Relaxed structures from a DFT study of the step MoO2Cl* → MoO2* + Cl* (earlier: MoO2Cl2 dissociates at its bond to Cl) on bare W(110)

They can include metastable forms, forms that only their symmetry keeps from distorting, and reference structures, such as a clean host or a free molecule. Many lattices were held, and may come from another functional. Learned potentials proposed many of the starting structures, and made any amorphous part.

A slab (2 Cl, 1 Mo, 2 O and 64 W atoms), relaxed in r2SCAN+rVV10 with the first 32 atoms held:
69
Lattice="10.9511 0 0 -3.6504 10.3248 0 0 0 19" pbc="T T F"
W 0.913 1.291 4.75
W 3.65 1.291 4.75
W 6.388 1.291 4.75
W 9.126 1.291 4.75
W 0 3.872 4.75
W 2.738 3.872 4.75
W 5.476 3.872 4.75
W 8.213 3.872 4.75
W -0.913 6.453 4.75
W 1.825 6.453 4.75
W 4.563 6.453 4.75
W 7.301 6.453 4.75
W -1.825 9.034 4.75
W 0.913 9.034 4.75
W 3.65 9.034 4.75
W 6.388 9.034 4.75
W 0 0 6.985
W 2.738 0 6.985
W 5.476 0 6.985
W 8.213 0 6.985
W -0.913 2.581 6.985
W 1.825 2.581 6.985
W 4.563 2.581 6.985
W 7.301 2.581 6.985
W -1.825 5.162 6.985
W 0.913 5.162 6.985
W 3.65 5.162 6.985
W 6.388 5.162 6.985
W -2.738 7.744 6.985
W 0 7.744 6.985
W 2.738 7.744 6.985
W 5.476 7.744 6.985
W 0.908 1.294 9.217
W 3.643 1.289 9.206
W 6.387 1.292 9.2
W 9.131 1.282 9.198
W 0.005 3.869 9.237
W 2.745 3.863 9.224
W 8.229 3.905 9.202
W -0.907 6.444 9.229
W 1.84 6.443 9.2
W 4.566 6.452 9.239
W 7.294 6.459 9.21
W -1.835 9.036 9.209
W 0.9 8.998 9.192
W 3.643 9.029 9.25
W 6.381 9.052 9.207
W 5.485 3.88 9.259
W 5.378 0.01 11.348
W 7.386 2.554 11.338
W -0.008 7.756 11.325
W 2.71 0.012 11.36
W -0.882 2.526 11.392
W 1.922 2.563 11.365
W 0.975 5.183 11.404
W 3.545 5.246 11.386
W 9.061 5.213 11.369
W 5.556 7.689 11.37
W 8.211 7.733 11.354
W 7.264 10.32 11.365
W 4.575 2.599 11.47
W 6.438 5.096 11.515
W 2.697 7.815 11.473
W 4.566 10.288 11.474
O 6.079 3.351 12.79
O 3.045 9.422 12.772
Mo 6.418 1.24 13.162
Cl -0.565 4.271 13.254
Cl 5.016 6.112 13.324

A slab (2 Cl, 1 Mo, 2 O and 64 W atoms), relaxed in rev-vdW-DF2 with the first 32 atoms held:
69
Lattice="10.9511 0 0 -3.6504 10.3248 0 0 0 19" pbc="T T F"
W 0.913 1.291 4.75
W 3.65 1.291 4.75
W 6.388 1.291 4.75
W 9.126 1.291 4.75
W 0 3.872 4.75
W 2.738 3.872 4.75
W 5.476 3.872 4.75
W 8.213 3.872 4.75
W -0.913 6.453 4.75
W 1.825 6.453 4.75
W 4.563 6.453 4.75
W 7.301 6.453 4.75
W -1.825 9.034 4.75
W 0.913 9.034 4.75
W 3.65 9.034 4.75
W 6.388 9.034 4.75
W 0 0 6.985
W 2.738 0 6.985
W 5.476 0 6.985
W 8.213 0 6.985
W -0.913 2.581 6.985
W 1.825 2.581 6.985
W 4.563 2.581 6.985
W 7.301 2.581 6.985
W -1.825 5.162 6.985
W 0.913 5.162 6.985
W 3.65 5.162 6.985
W 6.388 5.162 6.985
W -2.738 7.744 6.985
W 0 7.744 6.985
W 2.738 7.744 6.985
W 5.476 7.744 6.985
W 0.907 1.293 9.226
W 3.644 1.291 9.216
W 6.387 1.292 9.212
W 9.13 1.28 9.209
W 0.005 3.869 9.246
W 2.745 3.864 9.232
W 8.228 3.903 9.211
W -0.906 6.443 9.239
W 1.842 6.443 9.21
W 4.566 6.451 9.244
W 7.294 6.457 9.223
W -1.835 9.034 9.22
W 0.901 8.998 9.201
W 6.38 9.051 9.215
W 5.485 3.88 9.268
W 3.644 9.029 9.258
W 2.706 0.008 11.382
W 5.371 0.01 11.365
W -0.874 2.53 11.412
W 1.92 2.561 11.388
W 7.394 2.553 11.359
W 0.97 5.178 11.424
W 3.553 5.248 11.408
W 9.061 5.212 11.394
W 5.551 7.689 11.389
W 8.214 7.733 11.379
W -0.01 7.753 11.35
W 7.267 10.319 11.387
W 4.571 2.601 11.487
W 6.438 5.094 11.537
W 2.701 7.814 11.489
W 4.57 10.286 11.492
O 6.084 3.343 12.826
O 3.036 9.432 12.806
Mo 6.416 1.237 13.198
Cl -0.574 4.278 13.293
Cl 5.033 6.106 13.36

A slab (2 Cl, 1 Mo, 2 O and 64 W atoms), relaxed in PBEsol with the first 32 atoms held:
69
Lattice="10.9511 0 0 -3.6504 10.3248 0 0 0 19" pbc="T T F"
W 0.913 1.291 4.75
W 3.65 1.291 4.75
W 6.388 1.291 4.75
W 9.126 1.291 4.75
W 0 3.872 4.75
W 2.738 3.872 4.75
W 5.476 3.872 4.75
W 8.213 3.872 4.75
W -0.913 6.453 4.75
W 1.825 6.453 4.75
W 4.563 6.453 4.75
W 7.301 6.453 4.75
W -1.825 9.034 4.75
W 0.913 9.034 4.75
W 3.65 9.034 4.75
W 6.388 9.034 4.75
W 0 0 6.985
W 2.738 0 6.985
W 5.476 0 6.985
W 8.213 0 6.985
W -0.913 2.581 6.985
W 1.825 2.581 6.985
W 4.563 2.581 6.985
W 7.301 2.581 6.985
W -1.825 5.162 6.985
W 0.913 5.162 6.985
W 3.65 5.162 6.985
W 6.388 5.162 6.985
W -2.738 7.744 6.985
W 0 7.744 6.985
W 2.738 7.744 6.985
W 5.476 7.744 6.985
W 0.907 1.294 9.202
W 3.644 1.29 9.19
W 6.387 1.293 9.181
W 9.13 1.279 9.183
W 0.007 3.87 9.22
W 2.746 3.864 9.207
W 5.486 3.88 9.24
W 8.231 3.905 9.184
W -0.905 6.444 9.215
W 1.844 6.444 9.185
W 4.566 6.452 9.218
W 7.294 6.458 9.198
W -1.836 9.034 9.196
W 0.898 8.995 9.175
W 3.644 9.029 9.231
W 6.381 9.053 9.189
W 2.706 0.01 11.327
W 5.37 0.004 11.308
W 1.925 2.562 11.334
W 7.395 2.559 11.306
W 9.063 5.213 11.341
W 5.548 7.69 11.34
W 8.213 7.733 11.327
W -0.011 7.755 11.3
W 7.265 10.318 11.333
W -0.872 2.53 11.36
W 4.579 2.598 11.435
W 0.973 5.18 11.374
W 3.553 5.249 11.357
W 2.706 7.82 11.437
W 4.561 10.287 11.44
W 6.437 5.09 11.481
O 3.03 9.448 12.737
O 6.086 3.336 12.758
Mo 6.41 1.24 13.116
Cl -0.566 4.276 13.193
Cl 5.04 6.096 13.259
